Calculated properties

Cu5Pd6Cr [Cmmm] by DFT (r2SCAN) -> mean Bader atomic volume of chromium 10.2 Å3, mean Bader atomic volume of palladium 16.0 Å3, mean Bader atomic volume of copper 11.1 Å3
Mg3In [Pmmm] by DFT (r2SCAN) -> mean Bader atomic volume of magnesium 14.8 Å3, mean Bader atomic volume of indium 45.8 Å3
SnGa3Pd4La2 [P-4m2] by DFT (r2SCAN) -> mean Bader atomic volume of lanthanum 22.4 Å3, mean Bader atomic volume of palladium 22.1 Å3, mean Bader atomic volume of gallium 16.4 Å3, mean Bader atomic volume of tin 21.5 Å3
In3NaI8 [C2/m] by r²SCAN+rVV10 -> mean Bader atomic volume of sodium 10.1 Å3, mean Bader atomic volume of indium 25.9 Å3, mean Bader atomic volume of iodine 53.1 Å3
Rb2K2V2O7 [C2/m] by DFT (r2SCAN) -> mean Bader atomic volume of rubidium 25.1 Å3, mean Bader atomic volume of potassium 21.3 Å3, mean Bader atomic volume of vanadium 7.7 Å3, mean Bader atomic volume of oxygen 19.0 Å3
In2Ti6Si2O(PO4)12 [R-3] by DFT (r2SCAN) -> mean Bader atomic volume of indium 11.7 Å3, mean Bader atomic volume of titanium 6.8 Å3, mean Bader atomic volume of silicon 2.7 Å3, mean Bader atomic volume of phosphorus 2.8 Å3, mean Bader atomic volume of oxygen 16.2 Å3
TiFeSr3O7 [I4mm] by r²SCAN+U -> mean Bader atomic volume of strontium 15.9 Å3, mean Bader atomic volume of iron 6.7 Å3, mean Bader atomic volume of titanium 6.6 Å3, mean Bader atomic volume of oxygen 13.1 Å3
Cs4MnSbCl12 [P4/mmm] by r²SCAN+U+rVV10 -> mean Bader atomic volume of cesium 35.3 Å3, mean Bader atomic volume of manganese 9.5 Å3, mean Bader atomic volume of antimony 12.4 Å3, mean Bader atomic volume of chlorine 30.7 Å3
Ca2HgSb [Amm2] by r²SCAN+rVV10 -> mean Bader atomic volume of calcium 15.4 Å3, mean Bader atomic volume of mercury 39.7 Å3, mean Bader atomic volume of antimony 44.7 Å3
Ba2Pd4BiAs3 [P-4m2] by DFT (r2SCAN) -> mean Bader atomic volume of barium 24.9 Å3, mean Bader atomic volume of palladium 20.6 Å3, mean Bader atomic volume of bismuth 24.9 Å3, mean Bader atomic volume of arsenic 22.1 Å3
Zr5GeSb3 [P63/mcm] by DFT (r2SCAN) -> mean Bader atomic volume of zirconium 16.2 Å3, mean Bader atomic volume of germanium 21.6 Å3, mean Bader atomic volume of antimony 29.4 Å3
BiSc4AsTe2 [P2/m] by DFT (r2SCAN) -> mean Bader atomic volume of scandium 12.3 Å3, mean Bader atomic volume of bismuth 38.6 Å3, mean Bader atomic volume of arsenic 32.8 Å3, mean Bader atomic volume of tellurium 38.5 Å3
V2F7 [C2/c] by r²SCAN+U -> mean Bader atomic volume of vanadium 7.2 Å3, mean Bader atomic volume of fluorine 14.9 Å3
KEuVSe4 [P21/m] by r²SCAN+rVV10 -> mean Bader atomic volume of potassium 21.5 Å3, mean Bader atomic volume of europium 20.2 Å3, mean Bader atomic volume of vanadium 10.6 Å3, mean Bader atomic volume of selenium 36.2 Å3
ULiSb2S6 [P2_1/c] by r²SCAN+rVV10 -> mean Bader atomic volume of lithium 3.7 Å3, mean Bader atomic volume of uranium 18.4 Å3, mean Bader atomic volume of antimony 22.3 Å3, mean Bader atomic volume of sulfur 29.0 Å3
UY2Sr3N6 [C2/m] by DFT (r2SCAN) -> mean Bader atomic volume of strontium 17.2 Å3, mean Bader atomic volume of yttrium 13.5 Å3, mean Bader atomic volume of uranium 15.4 Å3, mean Bader atomic volume of nitrogen 16.7 Å3
NpY2Ba3O9 [Immm] by r²SCAN+U -> mean Bader atomic volume of barium 24.6 Å3, mean Bader atomic volume of yttrium 11.9 Å3, mean Bader atomic volume of neptunium 13.6 Å3, mean Bader atomic volume of oxygen 15.1 Å3
LaBi6O20P4 [P-1] by DFT (r2SCAN) -> mean Bader atomic volume of lanthanum 17.9 Å3, mean Bader atomic volume of bismuth 18.9 Å3, mean Bader atomic volume of phosphorus 2.8 Å3, mean Bader atomic volume of oxygen 14.5 Å3
CrCoAl5 [P4/mmm] by DFT (r2SCAN) -> mean Bader atomic volume of chromium 14.4 Å3, mean Bader atomic volume of cobalt 29.0 Å3, mean Bader atomic volume of aluminum 12.1 Å3
Sn4InPd3Ba2 [P-4m2] by DFT (r2SCAN) -> mean Bader atomic volume of barium 26.7 Å3, mean Bader atomic volume of palladium 24.6 Å3, mean Bader atomic volume of indium 24.4 Å3, mean Bader atomic volume of tin 25.9 Å3
Al9Pt3Sr2 [C2/c] by DFT (r2SCAN) -> mean Bader atomic volume of strontium 17.0 Å3, mean Bader atomic volume of platinum 37.8 Å3, mean Bader atomic volume of aluminum 11.1 Å3
AgSc2Si3 [Fmmm] by DFT (r2SCAN) -> mean Bader atomic volume of scandium 11.7 Å3, mean Bader atomic volume of silver 22.2 Å3, mean Bader atomic volume of silicon 20.0 Å3
Ce2Tl3RbSe6 [C2/m] by r²SCAN+rVV10 -> mean Bader atomic volume of rubidium 27.1 Å3, mean Bader atomic volume of thallium 32.4 Å3, mean Bader atomic volume of cerium 20.1 Å3, mean Bader atomic volume of selenium 35.2 Å3
Pd4AuAl [Cmmm] by DFT (r2SCAN) -> mean Bader atomic volume of palladium 16.4 Å3, mean Bader atomic volume of gold 18.1 Å3, mean Bader atomic volume of aluminum 7.0 Å3